Calculated properties

amorphous InGaZnO_x (In/Ga/Zn molar ratio 2/3/1), In atom (with a share of the trapped electrons; neighbours O at 2.16, 2.21, 2.22, 2.30 and 2.38 Å; nearest metal Ga at 2.72 Å; 2.41 Å from the defect) at an O vacancy (charge 0; the missing O was bonded to 2 In and 1 Ga; nearest metals Ga at 1.5 Å, In at 2.4 Å, In at 2.5 Å, Zn at 2.9 Å and Ga at 2.9 Å)
functional: r²SCAN ΔSCF
remark: not checked against measurements; a learned potential made the glass
ΔEB(In 3d) with respect to the pristine-film In average: -0.72 eV

substitutional Co at a site 0.7 Å below the Ru(10-10) surface
functional: r²SCAN+rVV10 on rescaled rev-vdW-DF2 geometries
remark: the same calculation in rev-vdW-DF2 missed its lab check on pure metals; its moment differs between functionals, so its structure may too
substitution energy E_sub (Co from FM bulk Co, Ru to bulk Ru): 0.03 eV

α-cristobalite SiO2(101) with 4.9 single silanols per nm², V atom (in ClOV; bonded to O and Cl, and to 2 O of the surface) of the adsorbed product of the step O-VOCl2* + H → O-VOCl* + HCl (earlier: VOCl3 binds at O-H and loses Cl as HCl), coverage 0.61 per nm²
functional: PBEsol ΔSCF on r²SCAN+rVV10 geometries
remark: its lab check passed, but had no case like this; its calibration, in a metal, may not carry over; the product may have lower forms; less sure, as electrons probably drifted into a level that the hole pulls down; about the mean of a spin-split line; less sure for a transition metal in a compound
V 2p3/2 binding energy (referenced to the vacuum level of the adsorbate-free surface, calibrated to one measured line): 521.80 eV

Zn on Hf's site near the interface of amorphous HfO2 on amorphous InGa3Zn2O8, 2.5 Å into the amorphous HfO2 from interface 2, at a site bonded to 6 O
functional: HISS
remark: one site in one model; includes a wider rearrangement of the stack; involves a charge at which the stack's own anions bond to each other; the same calculation in HSE06 missed its lab check
effective correlation energy U_eff at charge state +2: 0.82 eV

surface-hydroxylated (0001) α-Al2O3 (areal density of bridging OH = 15.3 nm⁻²), C atom (in a molecule with no bond to the surface; bonded to 2 H and 2 C) of intact adsorbed (3-aminopropyl)triethoxysilane, coverage 0.73 per nm²
functional: r²SCAN ΔSCF on r²SCAN+rVV10 geometries
remark: its lab check passed, but had no case like this
C 1s binding energy (referenced to the vacuum level of the adsorbate-free surface, calibrated to one measured line): 290.02 eV

gas–solid reaction WO2Cl2(g) + H2(g) -> W(s) + O2(g) + 2 HCl(g)
functional: CCSD(T) with measured sublimation enthalpies
ΔH_rxn(298 K): 5.46 eV

defect-free freestanding 1H-WSe2 monolayer with one B atom on it
functional: RPBE-D3(0) on r²SCAN+rVV10 geometries
remark: r2SCAN+rVV10 missed the one such barrier measured; bonds of the sheet break open; the top is no saddle, but the path's highest minimum; partly strain, at r2SCAN+rVV10's lattice constant
transition-state energy for permeation relative to the free atom: -2.09 eV

Ge_1 on Mo(211)
functional: r²SCAN+rVV10
remark: not checked against measurements; the slab's magnetism may be an artefact
E_ads (vs. isolated atom, negative = bound): -5.792 eV

the reaction O2* → 2 O* on Rh(100)
functional: r²SCAN+rVV10//rev-vdW-DF2
remark: not checked against measurements
energy of reaction with all species adsorbed separately: -2.73 eV

amorphous Ga-Zn oxide (Ga:Zn = 1:2), O atom (bonded to 3 Ga; 3.81 Å from the defect) at an O vacancy (charge 0; the missing O was bonded to 2 Ga and 1 Zn; nearest metals Zn at 1.5 Å, Ga at 1.9 Å, Ga at 2.4 Å, Ga at 2.9 Å and Zn at 3.2 Å)
functional: r²SCAN
remark: such values missed their lab check; a learned potential made the glass; includes a lasting rearrangement of the glass
electric quadrupole coupling constant C_Q of the O-17 nucleus: 4.50 MHz
quadrupole asymmetry parameter η: 0.37

4H-SiC, cobalt substituting for silicon, 4H polytype, charge +1, on the Si site with 4 C at 1.89 to 1.90 Å, atom: Si with 4 C at 1.87 to 1.91 Å, 3.1 Å from the defect
functional: PBEsol ΔSCF on r²SCAN geometries
remark: such values missed their lab check; the frozen core may make Si's shifts 10 to 20% too large
Si 2p binding energy shift with respect to the corresponding site in the pristine bulk: 0.35 eV
ΔEB(Si 2p) relative to the perfect-crystal Si site average: 0.37 eV

orthorhombic Cu3Al (Pmmn, No. 59), freestanding 1.16-nm-thick (010)-oriented thin film, with the a axis shorter than b, 9 atomic layers, both faces Al/Cu-terminated
functional: PBEsol on rescaled r²SCAN geometries
remark: not checked against measurements
energy ΔE above the bulk crystal at T = 0 K with Al metal as the reservoir for atoms in excess of stoichiometry: 0.196 eV/atom
surface energy per nominal area at 0 K (excess atoms referenced to Al metal): 1.52 J m-2

amorphous InGaO_x (In/Ga = 3/1), In atom (neighbours O at 2.07, 2.19, 2.21, 2.24 and 2.31 Å; H at 1.80 Å; nearest metal Ga at 3.07 Å; 1.8 Å from the defect) at interstitial H (charge -1; as H on metal; nearest metals In at 1.8 Å, In at 1.9 Å, In at 2.9 Å, In at 3.2 Å and In at 3.3 Å)
functional: HSE06 ΔSCF on r²SCAN geometries
remark: not checked against measurements; a learned potential made the glass; usually not the lowest form at this charge; without the cell's charged background, about 0.2 eV higher per unit of positive charge
ΔEB(In 3d) with respect to the pristine-film In average: -0.44 eV

gaseous WF5(NiPr2), name: (diisopropylamido)pentafluorotungsten
functional: ωB97M-V without VV10//ωB97X-D3(BJ)
remark: not checked against measurements
α_iso (static, electronic): 19.4 Å^3

monoclinic HfO2 (P21/c, No. 14), tantalum substituting for hafnium paired with silicon substituting for hafnium, in its lowest form at each charge
functional: DD-r²SCAN
remark: not checked against measurements
lowest principal value of the elastic dipole tensor for q = +1, EF = E_VBM (positive = expansive): -22.4 eV
intermediate principal value of the elastic dipole tensor (positive = expansive) for charge state +1, Fermi level at the VBM: -3.7 eV
largest principal elastic dipole component, q = +1, Fermi level referenced to and set at the VBM (positive sign for lattice dilation): -0.3 eV

reaction SiH3CH3* → CH3* + SiH3* on Si-terminated IrSi(011) (axes b < a < c) precovered with 4.4 PF3 per nm², 1.57 nm² cell
functional: RPBE//rev-vdW-DF2
remark: an adsorbed state may be short-lived
reverse activation energy relative to the separately adsorbed products: 2.36 eV

the reaction NH3* → NH2* + H* on Ir(211) precovered with 1.8 CH2CHCH2 per nm², 1.09 nm² cell
functional: rev-vdW-DF2
remark: not checked against measurements
energy of reaction with all species adsorbed separately: -0.69 eV

reaction Sc(acac)3* → Sc(CH3C(O)CHC(CH2)O)(acac)2* + H* on Al/Sc-terminated Al3Sc(111) precovered with 1.5 acac per nm², 2.03 nm² cell, acac: acetylacetonate
functional: optB88-vdW//rev-vdW-DF2
remark: the same calculation in rev-vdW-DF2 missed its lab check on clean surfaces' barriers; the barrier may be too high, as the path starts above the reactants' lowest state; the layer rearranges into a higher form than its reference, and a lower one may exist
ETS − EIS, with the adsorbed reactant as initial state: 1.04 eV
TS energy vs. gas-phase reactant: -1.71 eV

amorphous GaZnO_x (Ga/Zn = 1/1), O atom (bonded to 1 Ga and 3 Zn; 2.95 Å from the defect) at an O vacancy holding two H (charge +2; as one H on metal and a hydroxyl; the missing O was bonded to 2 Ga and 1 Zn; nearest metals Ga at 1.8 Å, Zn at 2.2 Å, Ga at 2.9 Å, Zn at 3.1 Å and Ga at 3.2 Å)
functional: HSE06 on r²SCAN geometries
remark: such values missed their lab check; a learned potential made the glass
electric quadrupole coupling constant C_Q of the O-17 nucleus: -2.03 MHz

C on Si's site near the interface of SiO2 on the polar faces of 4H-SiC, 1.3 Å into the amorphous SiO2 from interface 2, the C face, (000-1), of 4H-SiC against SiO2, at a site bonded to 4 O
functional: HSE06
remark: one site in one model; this method missed its lab check; includes rebonding
mass-weighted atomic displacement on charge capture or emission, ΔQ (+2/0): 5.4 amu^½ Å

amorphous-phase MgSiO3, one He atom, at one cell's bottleneck, in a ring of 1 Mg, 4 Si and 5 O atoms, centred 1.71 Å from the nearest atom of the undisturbed glass, closest contact He to O 2.12 Å
functional: PBE0-D3(BJ) on r²SCAN+rVV10 geometries
remark: not checked against measurements; a learned potential made the glass
energy barrier for permeation from the gas phase to the highest saddle point on the most favourable path through the glass: 1.00 eV
activation energy for diffusion, from the most stable site to the top of the easiest path through the glass: 0.96 eV

gaseous Ru(allyl)2(CO), name: bis(allyl)(carbonyl)ruthenium
functional: binary-encounter-Bethe (BEB) theory on G0W0 levels//ωB97X-D3(BJ)
remark: not checked against measurements
Maxwellian-averaged ionization rate coefficient at an electron temperature of 2 eV: 1.2e-15 m³/s
Maxwellian-averaged ionization rate coefficient at an electron temperature of 3 eV: 7.8e-15 m³/s
Maxwellian-averaged ionization rate coefficient at an electron temperature of 5 eV: 4.2e-14 m³/s
Maxwellian-averaged ionization rate coefficient at an electron temperature of 10 eV: 2e-13 m³/s

the reaction Ni(tmeda)Cl2* → Ni(tmeda)Cl* + Cl* on Ni/Si-terminated NiSi(111) precovered with 5.2 Cl per nm², 1.54 nm² cell, tmeda: tetramethylethylenediamine
functional: harmonic transition-state theory on RPBE//rev-vdW-DF2
remark: the layer rearranges into a higher form than its reference, and a lower one may exist; the search may have missed a lower arrangement of the layer; any barrier to entering the layer is left out; may be too fast, as any rise to the separated fragments isn't counted; may be bound too weakly, as this method favours another spin
log10(reaction probability per collision from the gas) at 300 °C, site blocking by the layer ignored: -15.1

single copper adatom on Ta(110) whose surface layer is a quarter Bi
functional: RPBE
remark: not checked against measurements; the adatom is metastable, as it's lower once it enters or rearranges the surface; probably depends on the cell's size; the added element's arrangement is assumed
Ea for hopping along the fast-diffusion direction: 0.706 eV